{"formula": "monoclinic BaBr2HgO2Pb", "sg": "Cm", "xc": "MACE-MPA-0+D3(BJ) (machine-learned potential)", "G_VRH [GPa]": 14.48, "polycrystalline Young's modulus (Hill) [GPa]": 38.14, "Poisson's ratio (Hill)": 0.317, "longitudinal sound speed in the polycrystalline material [km/s]": 2.793, "S-wave velocity of the polycrystalline material [km/s]": 1.446, "Debye temperature from elastic constants [K]": 164.3}
{"formula": "rhombohedral magnesium hexafluorotitanate (MgTiF6)", "sg": "R-3", "xc": "HISS", "remark": "doubtful: the cell may not be fully relaxed", "G_VRH [GPa]": 39.90, "polycrystalline Young's modulus (Hill) [GPa]": 91.62, "elastic stiffness constant C11 [GPa]": 89.53, "elastic stiffness constant C12 [GPa]": -1.20, "elastic stiffness constant C13 [GPa]": 32.33, "elastic stiffness constant C33 [GPa]": 94.87}
{"formula": "Fr2KGaCl6", "sg": "Fm-3m", "xc": "PET-MAD-S 1.6 (machine-learned potential)", "G_VRH [GPa]": 11.39, "polycrystalline Young's modulus (Hill) [GPa]": 29.28, "elastic stiffness constant C11 [GPa]": 45.82, "elastic stiffness constant C12 [GPa]": 11.15, "elastic stiffness constant C44 [GPa]": 8.55, "Poisson's ratio (Hill)": 0.285}
{"formula": "tetragonal iridium lithium mercury germanide (Ir8Li3HgGe4)", "sg": "I4/mmm", "xc": "PET-OMAD-S (machine-learned potential)", "G_VRH [GPa]": 68.64, "polycrystalline Young's modulus (Hill) [GPa]": 181.2, "elastic stiffness constant C11 [GPa]": 305.1, "elastic stiffness constant C12 [GPa]": 163.0, "elastic stiffness constant C13 [GPa]": 124.6, "elastic stiffness constant C33 [GPa]": 170.7}
{"formula": "trigonal ordered Cd0.75Zn0.25Se0.25Te0.75", "sg": "P3m1", "xc": "Stillinger-Weber (force field)", "G_VRH [GPa]": 22.17, "polycrystalline Young's modulus (Hill) [GPa]": 57.64, "elastic stiffness constant C11 [GPa]": 81.88, "elastic stiffness constant C12 [GPa]": 34.59, "elastic stiffness constant C13 [GPa]": 29.87, "elastic stiffness constant C33 [GPa]": 79.66}
{"formula": "Hf2N2Se", "sg": "P63/mmc", "xc": "PBEsol", "G_VRH [GPa]": 79.21, "polycrystalline Young's modulus (Hill) [GPa]": 206.2, "elastic stiffness constant C11 [GPa]": 287.6, "elastic stiffness constant C12 [GPa]": 157.2, "elastic stiffness constant C13 [GPa]": 101.2}
{"formula": "monoclinic Ge2PbTe3", "sg": "P21/m", "xc": "PET-OMat-S (machine-learned potential)", "G_VRH [GPa]": 9.63, "polycrystalline Young's modulus (Hill) [GPa]": 24.68, "Poisson's ratio (Hill)": 0.281, "longitudinal sound speed in the polycrystalline material [km/s]": 2.214, "S-wave velocity of the polycrystalline material [km/s]": 1.222, "Debye temperature from elastic constants [K]": 128.3}
{"formula": "tetragonal FH5Rb2Sn", "sg": "I4mm", "xc": "PET-MAD-S 1.6 (machine-learned potential)", "G_VRH [GPa]": 8.02, "polycrystalline Young's modulus (Hill) [GPa]": 20.26, "elastic stiffness constant C11 [GPa]": 27.68, "elastic stiffness constant C12 [GPa]": 7.89, "elastic stiffness constant C13 [GPa]": 7.94, "elastic stiffness constant C33 [GPa]": 25.63}